Computed values

| formula | system | functional | remark | energy of segregation from the most favorable bulk Mo site (negative for exothermic segregation) [eV] |
|---|---|---|---|---|
| interstitial C at the asymmetric 52.2° grain boundary (3 -4 0)/(2 -11 10) (Σ75) in bcc Mo | site ranked 87 of 140 from the most stable by a learned potential, 0.67 solute atoms per nm² | RPBE | not checked against measurements | -0.57 |